Calculated properties

Q: What does GFN1-xTB (tight binding) give for a neutral S vacancy (next to 2 Mo and 1 Ti) in TiMo2TaS8 (Pmm2) (24-atom cell)?
A: The electronic DOS in a window of about ±0.4 eV centered on the Fermi energy is 0.674 states/eV per atom.

Task: estimate the LAK result for Ga₂PSb (R3m).
Answer: electronic DOS in a window of about ±0.4 eV centered on the Fermi energy 0.025 states/eV per atom

Q: What does HSE06 hybrid DFT give for 4H-SiC (101̄0) (P6₃mc) (10.7 Å slab, dangling bonds saturated with H)?
A: The computed energy band gap is 3.6 eV.
Measurements on bulk SiC (4H, P63mc) find a band gap of 3.23 eV (indirect).

Q: What does DFT (PBE) give for Ti substituting for Ca (8-fold site) in Ca2SrMgSi2 (P21/c) (1 in 8)?
A: The substitutional energy is 1.4 eV.

Task: estimate the DFT (PBEsol) result for HfSiO₄ (010) (Cmmm) (6.5 Å thick).
Answer: computed energy band gap 2.0 eV
In experiments on bulk HfSiO4 (amorphous), the band gap is 6.0 eV.

Q: What does DFT (PBE) give for the (10-11) surface of Ni3S2 (R32) (4.1 Å film)?
A: The work function Φ is 4.7 eV.

Task: estimate the DFT (PBEsol) result for Fe₉Co₇ (Pm3̄m).
Answer: length of lattice vector a 5.602 angstrom

Task: estimate the PET-OMAD-S (machine-learned potential) result for Ga₂AlPAs₂ (P3m1).
Answer: volume 22 Å3/atom

Q: What does DFT-LDA give for Au2Bi (Fd-3m)?
A: The electronic DOS in a window of about ±0.4 eV centered on the Fermi energy is 0.255 states/eV per atom.

Q: What does r2SCAN meta-GGA give for Cd substituting for Ga (6-fold site) in Pt2Ga3 (P-3m1) (3.7% Cd)?
A: The electronic DOS in a window of about ±0.4 eV centered on the Fermi energy is 0.220 states/eV per atom.

Task: estimate the DFT (PBEsol) result for Ga₅AlP₃N₃ (Cm).
Answer: ρ_calc 4.681 g/cm3, mean distance to the closest neighbouring atom 2.047 angstrom, length of lattice vector a 13.11 angstrom, lattice constant b 3.493 angstrom, lattice constant c 8.227 angstrom and conventional-cell β 105.9 deg

Task: estimate the DFT-LDA result for rocksalt InN (001) (4.7 Å thick) (remark: doubtful: it includes the strain energy of another functional's geometry).
Answer: surface formation energy 1.1 J/m^2

Q: What does r2SCAN meta-GGA give for In substituting for Zn (site 3 of 3) in CdZnSSe (P3m1) (1 in 9) (remark: doubtful: the moment doesn't fit the electron count, so bands are partly filled on this k-mesh)?
A: The net μ_spin per cell is 0.778 Bohr magnetons and the maximum local spin moment is 0.219 Bohr magnetons.

Task: estimate the DFT (PBEsol) result for Cu₂InAlO₄ (112̄0) (P3̄m1) (6.1 Å thick).
Answer: surface formation energy 0.8 J/m^2

Task: estimate the PBE0@PBE result for tetragonal scheelite KO₄I (001) (6.5 Å thick).
Answer: computed energy band gap 5.5 eV

Task: estimate the DFT-LDA result for Cd substituting for Ga (site 3 of 3) in Y2CoGa8 (Cmmm) (1 in 24).
Answer: length of lattice vector a 5.852 angstrom, lattice constant b 5.863 angstrom, lattice constant c 10.84 angstrom, average distance from the dopant site to its 12 nearest neighbors 2.949 angstrom and change in average atomic volume 0.758 %

Q: What does WC give for Ruddlesden-Popper Sr₂TiO₄ (001) (18.8 Å thick)?
A: The conduction band minimum below the vacuum level is 1.6 eV.

Q: What does r2SCAN meta-GGA give for the (111) surface of Li3As (Pm-3m) (11.4 Å film) (remark: doubtful: it includes the strain energy of another functional's geometry)?
A: The surface formation energy is 0.4 J/m^2.

Q: What does HSE06@PBE give for wurtzite AlAs (101̄0) (P6₃mc) (10.5 Å thick)?
A: The conduction band minimum below the vacuum level is 3.5 eV.
In experiments on AlAs (F-43m), the electron affinity is 3.5 eV (300 K).

Task: estimate the revPBE result for rutile GeO₂ (100) (15.6 Å thick).
Answer: ionization potential (IP) 8.1 eV

Task: estimate the DFT-LDA result for CoNiSi₄ (112̄0) (R3̄m) (3.7 Å thick).
Answer: work function Φ 4.9 eV

Task: estimate the HSE06@PBE result for an atomically thin sheet of GeS₂ (P4₂/nmc) (1-layer slab).
Answer: computed lowest direct band-gap energy E_dir 2.809 eV

Q: What does rev-vdW-DF2 give for S replacing N (S_N) (site 1 of 2) in BN (P6̄m2) (site fraction 1/18) (remark: doubtful: the cell's symmetry or starting geometry may have kept it from a lower structure)?
A: The length of lattice vector a is 2.547 angstrom, the lattice constant c is 6.464 angstrom, the average distance from the dopant site to its 3 nearest neighbors is 1.701 angstrom and the change in average atomic volume is 2.649 %.

Q: What does DFT (PBEsol) give for Al₃AsSb₂ (010) (Imm2) (19.1 Å thick)?
A: The surface formation energy is 0.6 J/m^2.